Compound  Symmetry  Case  Theory  Directional harmonic mean hole mass ⟨1/mh*⟩⁻¹ [mₑ]
Cs₂CdSi  Cmcm, No. 63  in the unit cell of Cs₂ZnSi  DFT-r2SCAN  0.428
Li₄Sc₂Al₂Se₃S₅  P1, No. 1  -  DFT-PBEsol  1.612